According to r²SCAN+U, CoPtO4 (P21/c) has an electronic DOS at the Fermi energy of 0.36 per eV per atom. At the DFT-r2SCAN level, Co$_6$ZnAl$_5$ (Cmmm) shows an electronic DOS at the Fermi energy of 0.20 per eV per atom. At the DFT-r2SCAN level, Ba$_3$Rh$_2$Zn$_4$ (C2/m) shows an electronic DOS at the Fermi energy of 0.47 per eV per atom. According to DFT-r2SCAN, Mg$_3$Pt$_{12}$Ge (P4/mmm) has an electronic DOS at the Fermi energy of 0.82 per eV per atom.